DFT results

compound  space group  system  method  mean atomic volume [Å^3/atom]
In5AlAs2Sb4  P3m1  -2% biaxial strain in the (0001) plane  SCAN+rVV10  30
CsNiH  Cmcm  -  hybrid DFT (HSE06)  24
MgZrIrIn  F-43m  under uniaxial strain of -1.5% in the [110] direction  PET-OMat-S (machine-learned potential)  18
CuAlSiO4  Imma  -  mBEEF  9
PtNi2Si2  P4/mbm  -  MACE-MPA-0 (machine-learned potential)  12
Ga2Al2AsSb3  Cm  -  hybrid DFT (HSE06)  28
In3P2As  P-4m2  -  SCAN+rVV10  26
Ag2CdHfSe2Te2  Fmm2  -  hybrid DFT (HSE06)  31
In2Ga2As3Sb  P3m1  under biaxial strain of +1% in the (0001) plane  GFN1-xTB (tight binding)  27
CsAcSe2  P63/mmc  -  TPSS  39
Ca2AsP7  P1  -  DFT (r2SCAN)  24
Be2HgSSe2  Cmc21  -  DFT (r2SCAN)  19